DFT results

Within DFT (LDA), HfSiV<sub>2</sub> [#225] (remark: doubtful) is found to have a computed band gap of 0.00 eV.

CSiTi<sub>2</sub> [#166] (+0.75% (10-10) biaxial strain) was studied in RPBE, where its computed band gap equals 0.00 eV.

brucite (H<sub>2</sub>MgO<sub>2</sub>) was studied in DFT (LDA), where its computed band gap equals 4.67 eV.

Within hybrid DFT (HSE06), AlGaInP<sub>3</sub> [#25] is found to have a computed band gap of 2.06 eV.

AsCuZn [#216] (+2% (001) biaxial strain) was studied in DFT (r2SCAN), where its computed band gap equals 0.00 eV.

W2SSe3 [P-3m1] (P-3m1 order with 5% unlike pairs) was studied in GLLB-SC, where its computed band gap equals 0.96 eV.

Within B3LYP, titanium(IV) oxide(B) [#12] is found to have a computed band gap of 4.52 eV. Measurements on TiO2 (C2/m) find a band gap of 3.0 eV (TiO2 (B), n-type).

Within mBJ, GeO<sub>6</sub>Si<sub>2</sub> [#5] (+2% strain applied along the [001] axis) is found to have a computed band gap of 7.21 eV.

Within LAK, beta-Sn3N4 [P63/m] is found to have a computed band gap of 0.62 eV. In the lab, Sn3N4 (γ, spinel, Fd-3m) shows a band gap of 1.55 eV.

AgLaO<sub>6</sub>Ti<sub>2</sub> [#123] (+3.6% (001) biaxial strain) was studied in PBEsol+U, where its computed band gap equals 2.07 eV.

Within DFT-PBEsol, Ga<sub>2</sub>NbO<sub>8</sub>Sb [#8] is found to have a computed band gap of 2.47 eV.

Within DFT-PBE, NaCl-type silver monochloride (+1.5% (110) biaxial strain) is found to have a computed band gap of 0.82 eV. In experiments on unstrained AgCl (rock-salt, Fm-3m), the band gap is 3.2 eV (300 K, indirect).